DFT results

Crystal; Symmetry; Case; Functional; Theoretical min. direct gap [eV]
AlGeO3; P-31m; -; HSE06; 5.031
CeO₂; -; thin film exposing the (111) face, ca. 9 Å thick, outermost oxygen exchanged for sulfur; HISS; 2.689
MgCdTe2; Cm; (010) surface, 11.4 Å film; BLYP; 1.988
Cs₂Rb₂HgBi₂(112̄0); R3̄m, #166; t_film = 12.7 Å; HSE06; 0.821
Ge₃S₂I₂; C2/m, #12; freestanding sheet, 1L; r²SCAN+rVV10; 1.340
Cd₆SSe₅; P31m, #157; -; HSE12s; 1.719
Cs₃Au₂Br; P4/mmm, #123; -; vdW-DF2; 2.454
LiO₂Cl; P4₂/ncm, #138; freestanding sheet, 3L; LDA; 2.544
Ag₂ZnSiO₄(100); I4̄, #82; t_film = 4.9 Å; HSE06; 3.435
Li2O; Pnma; (001) surface, 11.7 Å film; HSE12s; 4.043
Ra2ZrO4; I4/mmm; (100) surface, 10.5 Å film; HISS; 3.970
Cd₃HgS₂Te₂(112̄0); P3m1, #156; t_film = 10.9 Å; PBEsol; 1.020